Calculated properties

r2SCAN run on Al3PSb2 (P3m1, No. 156), uniaxial strain ∥ [0001]: -0.8% finished: lattice parameter a = 4.210 Å, c-axis lattice parameter = 20.50 Å, volumetric mass density = 3.752 g/cc, nearest-neighbor distance averaged over all atoms = 2.515 Å, shortest center-to-vertex distance in the Sb coordination polyhedron = 2.614 Å, d_max from Sb to its first coordination shell = 2.656 Å